DFT results

We ran r²SCAN+rVV10 on the band of the O-H stretch of OH bonded to Zr (the highest in wavenumber of 3 such; one mode per cell) at the reacting site before the step Zr-O-H* + Hf(NMe2)4 → Zr-O-Hf(NMe2)3* + HNMe2 (earlier: ZrCl4 binds at O-H and loses Cl as HCl, then H2O replaces the grafted group's Cl with OH, releasing HCl (three times)) on α-cristobalite SiO₂(101) slab bearing 4.9 single silanols (≡Si-OH) per square nanometer of surface (1.6 nm² supercell) (remark: not checked against measurements) and found that its out-of-plane IR intensity per cell is 120 km/mol.
We ran DFT (PBEsol) on the band of the rock of CH3 bonded to Ru (the higher in wavenumber of 2 such; one mode per cell) at the reacting site after the step InMe3 → InMe2* + Me* on Ru(0001), with a quarter layer of O in hcp hollows (2×2) (1.0 nm² cell) (remark: not checked against measurements; another conformer than in r2SCAN+rVV10; the product may have lower forms) and found that its out-of-plane IR intensity per cell is 0.0 km/mol.
We ran DFT (PBEsol) on the band of the rock of CH3 bonded to C (mixed with the C-C stretch of CH3 bonded to C; 2 modes per cell) at the reacting site after the step O-H* + Ru(EtCp)2 → O-Ru(EtCp)* + EtCpH on hydroxylated α-Al₂O₃(0001) slab bearing 15.3 bridging OH per square nanometer of surface (1.4 nm² supercell) (remark: not checked against measurements; the product may have lower forms; rough, from few k-points) and found that its absolute IR intensity A per cell (E ∥ surface, both directions summed) is 3.8 km/mol.
We ran r²SCAN+rVV10 on the band of the Al-O stretch of OH bonded to Al and In (mixed with the symmetric Al-C stretch of CH3 bonded to Al; 2 modes per cell) at the reacting site after the step O-H* + AlMe3 → O-AlMe2* + CH4 on a-InGaZnO₄ (6.9 OH/nm²) (1.2 nm² supercell) (remark: not checked against measurements; one small patch, and a learned potential made the glass; the product may have lower forms) and found that its out-of-plane IR intensity per cell is 12 km/mol.
We ran DFT (PBEsol) on the band of the Si-H stretch of SiH bonded to three Si (4 modes per cell) beside the reacting site before the step SnCl4(g) → SnCl3* + Cl* (at two bonded surface atoms (bare Si and bare Si)) on otherwise H-covered Si(110) (1.3 nm² cell) (remark: not checked against measurements; rough, from few k-points) and found that its absolute IR intensity A per cell (E ∥ surface, both directions summed) is 280 km/mol.
When the band of the bend of CH bonded to two C (mixed with the C-C stretch of CH bonded to two C; the 2nd highest in wavenumber of 9 such; one mode per cell) at the reacting site after the step N-H* + SiPh(OMe)3 → N-SiPh(OMe)2* + MeOH on NH₂/NH-terminated β-Si₃N₄(0001) (6.0 NH₂ nm⁻², 6.0 NH nm⁻²) (1.5 nm² supercell) is calculated with DFT (PBEsol) (remark: not checked against measurements; the product may have lower forms; rough, from few k-points), the absolute IR intensity A per cell (E ∥ surface, both directions summed) is 8.2 km/mol.
We ran DFT (PBEsol) on the band of the Mo-Cl stretch of Cl bonded to Mo (mixed with the skeletal bend at Mo bonded to Cl, two O and S; one mode per cell) at the reacting site after the step S-H* + MoO2Cl2 → S-MoO2Cl* + HCl on Ge(100)-(2×1), with one SH and one H on each dimer, and every SH on the same side of the row (1.3 nm² cell) (remark: not checked against measurements; the product may have lower forms) and found that its out-of-plane IR intensity per cell is 0.1 km/mol.
When the band of the bend of CH bonded to two C and Ru (the 6th highest in wavenumber of 6 such; 3 modes per cell) at the reacting site after the step Ru(EtCp)2 → C14H17Ru* + H* (Ru(EtCp)2 dissociates at a C-H bond of an ethyl's CH3) on Ir(111) with 0.25 ML of O in fcc hollows, (2×2) (1.0 nm² supercell) is calculated with rev-vdW-DF2 (remark: not checked against measurements; the product may have lower forms), the out-of-plane IR intensity per cell is 1.5 km/mol.
When the band of the symmetric Mo-O stretch of OH bonded to three Mo (one mode per cell) at the reacting site after the step H2O → OH* + H* (H2O dissociates at a bond to H) on adsorbate-free Mo(110) (1.1 nm² supercell) is calculated with DFT (PBEsol) (remark: not checked against measurements; the product may have lower forms), the out-of-plane IR intensity per cell is 0.4 km/mol.